Calculated properties

According to rev-vdW-DF2, the band of the symmetric Si-O stretch of O bonded to C and Si (mixed with the skeletal bend at Si bonded to C and three O; Si-C stretch of CH2 bonded to C and Si; one mode per cell) at the reacting site after the step O-H* + Si(nPr)(OMe)3 → O-Si(nPr)(OMe)2* + MeOH on amorphous SiO2 with a surface OH density of 4.1 nm⁻² (1.5 nm² cell) (remark: such values missed their lab check in r2SCAN+rVV10; one small patch, and a learned potential made the glass; the product may have lower forms) has a harmonic wavenumber of 779 cm-1.
At the rev-vdW-DF2 level, the band of the bend of GeH bonded to Si (one mode per cell) at the reacting site after the step GeH3* → GeH* + H2(g) (at two bonded surface atoms (Si-GeH3 and Si-H)) on otherwise hydrogen-covered silicon (110) face (1.3 nm² cell) (remark: the product may have lower forms) shows a harmonic wavenumber of 518 cm-1.
According to DFT (PBEsol), the band of the O-H stretch of hydrogen-bonded OH bonded to two Al (the lower in wavenumber of 2 such; one mode per cell) at the reacting site after the step O-H* + O-MoF5* → (O)2MoF4* + HF (earlier: MoF6 binds at O-H and loses F as HF) on (0001)-oriented α-Al2O3 with a hydroxylated surface (15.3 bridging OH sites/nm²) (1.4 nm² cell) (remark: such values missed their lab check in r2SCAN+rVV10; the product may have lower forms) has a harmonic wavenumber of 3354 cm-1.
At the rev-vdW-DF2 level, the band of the rock of NH2 bonded to Si (the higher in wavenumber of 2 such; one mode per cell) on amorphous Si3N4 with 4.3 NH2/nm² and 4.3 NH/nm² (1.2 nm² cell) (remark: such values missed their lab check in r2SCAN+rVV10; one small patch, and a learned potential made the glass) shows a harmonic wavenumber of 925 cm-1.
According to r2SCAN+rVV10, the band of the antisymmetric deformation of CH3 bonded to Si (6 modes per cell) at the reacting site after the step O-H* + SiMe3(NMe2) → O-SiMe3* + HNMe2 on hydroxylated monoclinic HfO2(-111), with 2.3 terminal OH and 2.3 bridging OH per nm² (1.3 nm² cell) (remark: such values missed their lab check in r2SCAN+rVV10; the product may have lower forms) has a harmonic wavenumber (intensity-weighted mean) of 1444 cm-1 and a harmonic wavenumber with D in place of H of 1043 cm-1.
At the HSE06 at r2SCAN's lattice level, the V_N–H_i center in wurtzite GaN in P63mc (charge +2, C3v symmetry, local vibrational mode: the highest of 2, 2-fold degenerate) (remark: the H fills the vacancy; may lie within the host's longitudinal optical band) shows a harmonic wavenumber (72-site cell, one k-point) of 794 cm-1.